DFT results

With r2SCAN+SOC, we obtain for Pd8AuIn2 (space group C2/m) a near-Fermi-level density of states (DOS, window half-width ≈ 0.4 eV) of 0.568 states/eV per atom.
Calculations on a film with its surfaces parallel to the (001) planes of Mo2Pd3 (about 10 Å thick ({100} on the underlying cubic axes)) with LDA yield a computed energy band gap of 0.00 eV.
Calculations on FeNbRu2 (space group No. 123) with PBEsol yield a computed energy band gap of 0.00 eV.
With MACE-MPA-0 (machine-learned potential), we obtain for FeMo6Nb8Ni (space group No. 69) a bulk modulus of 229 GPa.
Calculations on Al3Ni2Pt (space group No. 164) with TM yield a near-Fermi-level density of states (DOS, window half-width ≈ 0.4 eV) of 0.432 states/eV per atom.
With r²SCAN, we obtain for Si2TiV2W (space group No. 6) a near-Fermi-level density of states (DOS, window half-width ≈ 0.4 eV) of 0.658 states/eV per atom, a VRH shear modulus G of 57.02 GPa, a Hill Young's modulus E_H of 155.7 GPa, a Poisson's ratio (Hill) of 0.366, an aggregate compressional wave velocity V_P of 5.888 km/s and a v_t (polycrystal) of 2.710 km/s.
With PBEsol, we obtain for VNbO4 (space group C2/m) a V/N of 12.4 Å^3/atom.
Calculations on an indium substitutional on magnesium (In_Mg) in CuGaMg4 (space group No. 97) (1 in 16) with SevenNet-l3i5 (machine-learned potential) yield a ΔE_sub of -0.02 eV.
With r2SCAN+D3(BJ)-ATM+SOC, we obtain for Ta2IrAl3 (space group P63/mmc) (remark: doubtful: it includes the strain energy of another functional's geometry) a formation energy of -0.66 eV atom⁻¹.
Calculations on ordered Zr0.5Ti0.5Ge0.5Si1.5 (100) (space group No. 5) (4.3 Å film) with r2SCAN+rVV10 (remark: doubtful: it includes the strain energy of another functional's geometry) yield a surface energy σ of 1.58 J m⁻².
With PBEsol, we obtain for the (110) surface of Ti2FeIr (space group P4/mmm) (8.4 Å film) a magnetic moment of 0.00 Bohr magnetons per atom.
Calculations on an indium substitutional on molybdenum (In_Mo) (site 3 of 3) in HfMoN2 (space group No. 149) (1 in 9) with PBEsol yield a near-Fermi-level density of states (DOS, window half-width ≈ 0.4 eV) of 0.331 states/eV per atom.